DFT results

Rb$_4$U$_3$NpO$_{12}$ (space group Im$\bar{3}$m); r2SCAN+U; volume 16.2 Å³ per atom
Fr$_2$K$_2$OI$_2$ (space group I4/mmm); r²SCAN; r2SCAN gap without the coupling 1.67 eV